First-principles data

crystal, case, method, remark, reactive adsorption energy relative to the gas-phase molecule (negative = exothermic) [eV]
Me2AlCl adsorbed on the Si(100)-(2×1) surface with each dimer atom capped by one Cl, "coverage 0.85 per nm², reacted: split into AlCH3Cl2 (with Cl from the surface, unbound) and CH3 (on Si), 1 Al-C bond opened", r2SCAN+rVV10, "not checked against measurements; counts from the monomer, though the vapour can be largely dimers; other products may be lower", -1.24
"atomic N adsorbed on 4H-SiC(0001), with one OH on each top Si atom", "coverage 1.02 per nm², reacted: NH (with H from the surface, on O)", r2SCAN+rVV10, not checked against measurements; an idealized termination; other products may be lower, -1.42